First-principles data

Compound	Symmetry	Theory	Result
BeHg5Se4Te2	P3m1, trigonal	PET-OMAD-S (machine-learned potential)	bulk modulus B 48 GPa
Mg3GaN	Pm-3m	HISS	electronic DOS in a window of about ±0.2 eV centered on the Fermi energy 0.242 states/eV per atom